DFT results

thortveitite-type Cd₂As₂O₇ / r2SCANh / magnetic moment: 0.00 μB/atom
LaBeFeO₄ (space group P6₃) / r2SCAN+U / magnetic moment: 0.00 μB/atom
Tl₂SeBr₄ (space group I4/mmm) / r2SCAN+rVV10 / magnetic moment: 0.00 μB/atom
Sc₂Ni₂GeTe (space group P-4m2) / PBE / magnetic moment: 0.00 μB/atom
Ni7O8 (space group Cmmm) / r2SCAN+U / magnetic moment: 0.27 μB/atom
ReMn (space group Fd-3m) / r2SCAN / magnetic moment: 0.00 μB/atom
ErCoO₃ (space group Pnma) / r2SCAN (remark: 4f moments left out) / magnetic moment: 0.00 μB/atom
SrGe(BO₃)₂ (space group R-3) / PBE0 / magnetic moment: 0.00 μB/atom
chalcopyrite ZnSiN₂ / r2SCAN+rVV10 / magnetic moment: 0.00 μB/atom
RaMnO₂ (space group P4₁2₁2) / r2SCAN+U / magnetic moment: 0.00 μB/atom
CsGaO₂ (space group I-42d) / PBE / magnetic moment: 0.00 μB/atom
Cs₂SnSe₃ (space group C2/m) / PBE / magnetic moment: 0.00 μB/atom